formula	symmetry	case	theory	remark	result
amorphous indium-zinc oxide (1:3 In:Zn)	-	O atom (bonded to 4 Zn; 3.02 Å from the defect) at an O vacancy with one H 3.7 Å away (charge -1; as H on metal; the missing O was bonded to 4 Zn; the metals nearest to the vacant site are Zn at 1.3 Å, Zn at 1.7 Å, Zn at 1.7 Å, Zn at 2.8 Å and In at 3.3 Å)	r2SCAN meta-GGA	not checked against measurements; a learned potential made the glass; it may ionize in a larger cell; metals trap two of the electrons, and in HSE06 such forms are almost never as stable as charge +1; includes a lasting rearrangement of the glass; without the cell's charged background, about 0.2 eV higher per unit of positive charge; with the core hole its sign may differ	O 1s XPS binding energy shift (initial-state approximation) referenced to the mean of all O sites in the defect-free film -0.16 eV; initial-state O 1s core-level binding energy shift relative to the same atom in the defect-free structure -0.35 eV
beta-Si3N4	P63/m	interstitial Au, charge +1	DFT (PBEsol)	-	radial distance R of the 3 nearest N atoms from Au 2.36 Å; k_stretch(Au–N) for the 3 nearest N atoms 1.9 eV/Å²
gaseous BF3(py)	-	name: trifluoro(pyridine)boron	binary-encounter-Bethe (BEB) theory on G0W0 levels//ωB97X-D3(BJ)	not checked against measurements	kiz (Maxwellian, Te = 2 eV) 1.5e-16 m³/s; kiz (Maxwellian, Te = 3 eV) 1.6e-15 m³/s; kiz (Maxwellian, Te = 5 eV) 1.4e-14 m³/s; kiz (Maxwellian, Te = 10 eV) 9e-14 m³/s
TaN/Al0.86B0.14N/TaN stack in short circuit ((0001)-oriented wurtzite film, N-terminated (111) electrodes)	-	thickness: 8 cation planes, alloy ordering: zigzag chains of the minority cation, electrodes: B1 TaN strained to the film, domain state: single	TASK on r²SCAN+rVV10 geometries	the same calculation in r2SCAN+rVV10 missed its lab check; an electrode reconstructed; an interface reacted; includes any change in the interface's bonding	ΔφBn on switching P from pointing toward the electrode to pointing away from it -0.91 eV
dimerized Si0.5Ge0.5(100)-(2×1) with all dimer atoms singly capped by hydrogen	-	etch step (*Ge)(*Si)SiF2 + HF(g) + H2O(g) → (*Ge)SiF3 + *SiH + H2O(g) (HF breaking the Si-Si back bond, with H2O as the proton's relay; once the site has reacted with 1 HF), at the Si initially bonded to F at 1.60 and 1.61 Å, Si at 2.35 Å and Ge at 2.39 Å, breaking its 2.35 Å bond, 1.22 nm² cell	RPBE//r²SCAN+rVV10	r2SCAN+rVV10 missed its lab check on barriers; a lower path may exist; one random arrangement of the alloy	reaction barrier measured from the adsorbed initial state 1.42 eV; transition-state energy minus the sum of the isolated reactant energies 1.28 eV; Ea,rev (from adsorbed products) 1.85 eV
low-cristobalite SiO2(101) (single-silanol coverage: 4.9 nm⁻²)	-	band of the Si-O stretch of O bonded to Mo and Si (mixed with the bend of OH bonded to Si; one mode per cell) at the reacting site after the step O-H* + Mo(NMe2)4 → O-Mo(NMe2)3* + HNMe2, simulation cell of 1.6 nm²	r²SCAN+rVV10	such values missed their lab check in r2SCAN+rVV10; the product may have lower forms	vibrational frequency in the harmonic approximation 1060 cm⁻¹
bare rutile SnO2(110)	-	ordered monolayer of the alcohol C18H38O (R-OH → RO* + H*, R = octadecyl, H* on a surface anion), molecular coverage 4.66 nm⁻², 2 per periodic cell	rev-vdW-DF2	sensitive to the slab's thickness; protons moved, so the layer isn't quite the equation's product	count of tail torsion angles in the gauche state 1 per cell; mean number of adsorbate–substrate bonds 1 per molecule; average O(molecule)–Sn(surface) bond distance 2.17 Å
binding of Br⁻ to [Pb(H2O)6]²⁺ in water to give [PbBr(H2O)4]⁺ and 2 H2O	-	-	r²SCAN-D4/SMD//B3LYP-D4 with no outer waters	the same calculation in ωB97M-V/SMD missed its lab check; the method's mean absolute error on like measurements is 10.1 log units	log K for binding at 25 °C 7.9
(2×1)-reconstructed Si(100) surface with one H per dimer atom, of which 6.8 per nm² are then replaced with I	-	recoil ejection of I from the surface, outward normal impulse on an outermost iodine atom bound to 1 surface silicon atom, 1.18 nm² simulation cell at 0 K	r²SCAN molecular dynamics	not checked against measurements	outward E_kin of I after escape (estimate for 3.732 eV recoil) 0.18 eV; outward E_kin of I after escape (estimate for 4.142 eV recoil) 0.67 eV
niobium nitride	P-6m2, No. 187	hafnium impurity atoms dissolved, element-rich limits at μi = μi(pure element) or where a vacancy formation energy reaches zero, other compounds neglected	PBEsol on r²SCAN geometries	the same calculation in r2SCAN missed its lab check	Q (V_Nb mechanism, equilibrium, Nb-rich, from the most stable site) 6.52 eV; equilibrium activation energy Q for diffusion via Nb vacancies in the N-rich limit, measured from its lowest-energy site 3.86 eV
C on Ga's site near the interface of Al2O3 on cation-terminated In0.5Ga0.5As(001)	-	2.9 Å into the In0.5Ga0.5As from interface 1, the upper cation-terminated (001) face of In0.5Ga0.5As against Al2O3	TASK	one site in one model; one charge is only metastable; includes a wider rearrangement of the stack; the defect moves or rebonds away from this site; the same calculation in HSE06 missed its lab check	trap energy ET − EV for the +2/+1 transition, with respect to the In0.5Ga0.5As valence band -0.16 eV; trap energy ET − EV for the 0/-1 transition, with respect to the In0.5Ga0.5As valence band 0.88 eV
isolated Y atom on substrate-free 1T-PtS2 single layer with a cross-layer S vacancy pair on nearest-neighbour top and bottom sites	-	-	RPBE on r²SCAN+rVV10 geometries	the same calculation in r2SCAN+rVV10 missed its lab check; the empty opening is metastable; a lower state that displaces an atom of the sheet isn't counted	E_ads at the most favorable site, referenced to the isolated atom, positive for binding 6.40 eV; energy of the lowest-energy site referenced to the adatom on the pristine sheet -2.63 eV
a Ge dangling bond (backed by three Si) near the interface of SiO2 on relaxed Si0.75Ge0.25(001)	-	0.5 Å into the Si0.75Ge0.25 from interface 2, total charge 0, reaction: Ge-H → bare Ge + H in a nearby bond	r2SCAN meta-GGA	one path at one site in one model; more than one step, with one saddle converged; the same calculation in HSE06 missed its lab check	energy barrier from the initial state to the transition state 2.24 eV
V at an Ni site in a-Ni50Zr50	-	sample mean, one value per site	RPBE on r²SCAN geometries	not checked against measurements; a learned potential made the glass; only 2 sites gave a value	substitutional formation energy referenced to bulk V and bulk Ni 1.57 eV
second intermediate in the aqueous oxidation of the Ga-As bond of Ga(OH)2(H2O)-AsH2 (a cluster model of GaAs) by HO2⁻	-	3 further explicit waters, etchant at 1 mol/L, multistep oxidation; at this point: with the bond whole and no new group other than water on the metal after the oxidant has split	B3LYP-D4/C-PCM	-	interatomic distance r(Ga-As) for the bond to the departing group 2.495 Å
Ta(CH2)(CH3)* → Ta(CH3)* + CH2* on the N-terminated ε-TaN(10-11) surface	-	-	harmonic transition-state theory on optB88-vdW//rev-vdW-DF2	the same calculation in rev-vdW-DF2 missed its lab check on barriers	log10 k_fwd (s⁻¹) at 200 °C 7.8; log10 k_fwd (s⁻¹) at 300 °C 8.9; log10 k_fwd (s⁻¹) at 400 °C 9.7; log10 of the reverse rate coefficient in s⁻¹ per surface site at 300 °C, for unit coverages of the reacting species 8.8
bare Rh(111)	-	ordered monolayer of the phosphonic acid C12H11O3P (R-PO(OH)2 → RPO3H* + ½ H2, R = biphenyl-4-yl), 4.02 molecules per nm², 2 per cell	optB88-vdW on rev-vdW-DF2 geometries	not checked against measurements; noisy by about 0.05 eV	WF of the uncoated surface 5.45 eV
amorphous In-Ga-Zn-O (In:Ga:Zn = 4:1:1)	-	Zn atom (bonded to 4 O; to 5 O without the defect; 2.50 Å from the defect) at an O vacancy (charge 0; the missing O was bonded to 3 In and 2 Zn; nearest metals In at 1.5 Å, In at 2.3 Å, In at 2.4 Å, Zn at 2.4 Å and Zn at 2.5 Å)	HSE06 on r²SCAN geometries	such values missed their lab check; a learned potential made the glass	⁶⁷Zn quadrupolar coupling constant C_Q 16.5 MHz
aqueous [VO(C3H2O4)(H2O)3]	-	octahedral, doublet, ligand bound by 2 carboxyl O; ligand, in any protonation state: malonate	ωB97M-V/SMD//B3LYP-D4 with 12 explicit outer waters	-	total IAO charge of the explicit outer hydration shell 0.16 e
SiHMe3 adsorbed on bare In0.5Ga0.5As(110)	-	non-dissociative adsorption, θ = 0.69 nm⁻²	HSE06-D3//r²SCAN+rVV10	the same calculation in r2SCAN+rVV10 missed its lab check; the alloy is an ordered stand-in	adsorption energy E_ads (negative = exothermic) -0.83 eV
clean α-Al2O3(0001)	-	Si atom (in C2H6ClSi; bonded to 2 C and Cl, and to O of the surface) of reacted SiMe2Cl2 (split into C2H6ClSi (on O) and Cl (on Al)), adsorbed at an areal density of 0.73/nm²	HSE06 ΔSCF on r²SCAN+rVV10 geometries	not checked against measurements; other products may be lower	core-level Si 2p3/2 binding-energy shift (relative to Si bonded to 2 C and 2 Cl in gaseous SiMe2Cl2) -1.25 eV
amorphous indium-zinc oxide (1:1 In:Zn)	-	O atom (bonded to 3 In; to 4 In without the defect; 3.77 Å from the defect) at an O vacancy (charge +2; the missing O was bonded to 3 In and 1 Zn; nearest metals Zn at 1.8 Å, In at 2.5 Å, In at 2.7 Å, In at 2.7 Å and Zn at 3.0 Å)	r2SCAN meta-GGA	not checked against measurements; a learned potential made the glass; includes a lasting rearrangement of the glass; without the cell's charged background, about 0.2 eV higher per unit of positive charge; with the core hole its sign may differ	O 1s XPS binding energy shift (initial-state approximation) referenced to the mean of all O sites in the defect-free film -0.16 eV; initial-state O 1s core-level binding energy shift relative to the same atom in the defect-free structure -0.41 eV
a 6-atom Pd cluster on hydroxylated monoclinic HfO2(-111), with 2.3 terminal OH and 2.3 bridging OH per nm²	-	lowest heaped or upright form	r²SCAN+rVV10	-	smallest Pd-Pd separation within the cluster 2.52 Å; shortest distance to a surface O atom 2.06 Å; Bader charge transfer from the cluster to the support (positive when the cluster loses electrons) -0.05 e; Hirshfeld net spin population N↑ − N↓ of the cluster 1.9 μB; energy to detach the cluster from the support with its shape held frozen (positive if bound) 5.93 eV
breaking of the Si-O bond of Si(OH)3-OH by acid hydrolysis with H3O⁺ as the aqueous etchant	-	associative path, 1 extra explicit water, 1 M etchant	r²SCAN-D4/SMD//B3LYP-D4	this method missed its lab check; in ωB97M-V/SMD it lies below a neighboring minimum, so is no barrier from that side; with so few waters the separated reactants lie too high, so the etchant seems too reactive	Gibbs free energy difference ΔG at 25 °C of transition state 1 (Si-O formation accompanied by H transfer) with respect to the sum of the isolated reactants 58.7 kJ/mol; free energy of the second transition state (Si–O bond breaking and hydrogen transfer) with respect to the isolated reactants at 25 °C 58.2 kJ/mol
a Si dangling bond (backed by two Si and one O) near the interface of Al2O3 on Si(001)	-	0.6 Å into the Si from interface 2, the lower (001) face of Si against Al2O3, total charge 0, reaction: Si-H + HF → Si-F + H2	RPBE	one path at one site in one model; r2SCAN's zero-point terms may not suit the hybrids; not checked against measurements	ETS − [E(neutral passivated site) + E(HF, gas)] 1.09 eV
interstitial H in amorphous In-Si oxide (In:Si = 5:1)	-	155-atom sample no. 3, Fermi level at the conduction band minimum, against ½H2	HSE06 hybrid DFT	a learned potential made the glass; the activation energy is too high, to judge by measurements on In-Ga-Zn oxides	E_f + Em (lowest formation energy, long-range migration barrier), q = +1 0.15 eV
Ti2AlC	P63/mmc	interstitial Ni	r2SCAN meta-GGA	-	net Bader charge of nickel -2.73 e; Ni site moment, m(Ni) 0 μB; defect relaxation volume 6.7 Å^3; d_min(Ni-Al) 2.20 Å; d_min(Ni-Ti) 2.83 Å
H interstitial in amorphous InGaZnO4	-	average of all samples	DD-PBE0 + transition-state theory with r²SCAN prefactors	a learned potential made the glass; the activation energy is too high, to judge by measurements	base-10 logarithm of the defect diffusivity in cm²/s at 100 °C, Fermi energy at the conduction band edge, with trapping at charge -1 -19.1; base-10 logarithm of the defect diffusivity in cm²/s at 200 °C, Fermi energy at the conduction band edge, with trapping at charge -1 -15.4
Cu(100) with no preadsorbed species	-	band of the C-H stretch of CH3 bonded to N (2 modes per cell) at the reacting site after the step SiMe3(NMe2) → SiMe3* + NMe2*, simulation cell of 1.0 nm²	rev-vdW-DF2	the product may have lower forms	average length of the stretching bonds 1.110 Å
amorphous In-Ga-Zn-O (In:Ga:Zn = 2:1:3)	-	O atom (bonded to 2 In and 2 Zn; 3.48 Å from the defect) at interstitial H (charge -1; as a hydroxyl; nearest metals Zn at 2.4 Å, Zn at 2.5 Å, Ga at 2.5 Å, In at 2.8 Å and Ga at 3.0 Å)	r2SCAN meta-GGA	such values missed their lab check; a learned potential made the glass; metals trap two of the electrons, and in HSE06 such forms are almost never as stable as charge +1; includes a lasting rearrangement of the glass	NQCC C_Q for ¹⁷O -3.87 MHz; EFG tensor asymmetry 0.08
bare ZrO2(001) (monoclinic, rearranged, 11.2 HCl adsorbed per nm²)	-	cell area 1.07 nm²	RPBE//r²SCAN+rVV10	a rebuilt layer, which a real surface needn't reach	shift of the vacuum level from the unmodified surface, relative to the potential deep in the slab 1.23 eV
V_O + 2 H near the a-ZrO2/a-SiO2 interface	-	0.3 angstroms inside the ZrO2 (amorphous) from interface 1	TASK	one site in one model; the passivant doesn't stay bonded at the defect; a nearby site is lower; a lower state of another sort isn't counted; an unsure charge correction; the same calculation in HSE06 missed its lab check	ε(+4/+2) − E_VBM, a-ZrO2 2.37 eV